First-principles data

According to PBEsol+DMFT, a neutral zirconium vacancy defect (v<sub>Zr</sub>) in ZrFe<sub>2</sub>Si [Fm-3m, No. 225] (32-site supercell) has a largest paramagnetic-state d-shell local moment at long times of 1.431 Bohr magnetons and a highest instantaneous on-site magnetic moment of the d electrons of 2.236 Bohr magnetons.